a-Ge0.32Te0.1Se0.58 by r2SCAN with HSE06's shift (remark: a learned potential made the glass) -> RI at 1550 nm 2.644